sodium thiophosphate (Na3PS4) (Pmn2_1) by r²SCAN -> total (electronic + ionic) dielectric constant 5.5
Lu2AlGaN4 (C2/m) by GGA-PBEsol -> total (electronic + ionic) dielectric constant 38.8
Sr2SbBr (I4_1/amd) by GGA-PBEsol (remark: doubtful) -> total (electronic + ionic) dielectric constant 14.6
KCuH2 (C2/m), +3% uniaxial strain along [001], other dimensions held by GGA-PBEsol -> total (electronic + ionic) dielectric constant 10.1
strontium copper hydride (SrCuH3) (Cmc2_1) by r²SCAN -> total (electronic + ionic) dielectric constant 11.6
Cs3SeO4H (P-43m) by GGA-PBEsol -> total (electronic + ionic) dielectric constant 7.3
MgSiO3 post-perovskite (Cmcm), +2% uniaxial strain along [010] by r2SCAN+D4 -> total (electronic + ionic) dielectric constant 14.6; vs measured: unstrained MgSiO3 (enstatite, Pbca): static permittivity = 8 (typical rounded value, at MHz to GHz)
magnesium indium aluminum selenide (MgInAlSe4) (I-4) by r²SCAN -> total (electronic + ionic) dielectric constant 8.2
Zn3BeTe3S (Cm) by r²SCAN -> total (electronic + ionic) dielectric constant 10.0
AgBiF4 (I41/amd) by GGA-PBEsol -> total (electronic + ionic) dielectric constant 24.7
potassium thallium tantalum selenide (K2TlTaSe4) (I-42m), (001) biaxial strain, ε = -1.2% by GGA-PBEsol -> total (electronic + ionic) dielectric constant 12.8
TiHfSi2S8 (I-4m2) by r2SCAN+D3(BJ)-ATM (remark: doubtful) -> total (electronic + ionic) dielectric constant 17.4